Simulation summary

Compound, System, Method, Remark, ¹¹⁵In quadrupolar coupling constant C_Q [MHz]
amorphous ternary oxide containing indium and zinc in a mole ratio of 2 to 1, "In atom (bonded to 6 O; 3.79 Å from the defect) at an O vacancy (charge 0; the missing O was bonded to 3 In; nearest metals In at 1.7 Å, In at 2.1 Å, In at 3.4 Å, In at 3.6 Å and In at 3.8 Å)", HSE06 on r²SCAN geometries, "such values missed their lab check, which had only other elements; a learned potential made the glass; it may ionize in a larger cell; the sign means little, as η is near 1", -128
amorphous ternary oxide containing indium and gallium in a mole ratio of 2 to 1, "In atom (bonded to 6 O at 2.13 to 2.43 Å), quenched, defect-free, sample ID 8", HSE06 on r²SCAN geometries, "such values missed their lab check, which had only other elements; a learned potential made the glass", 259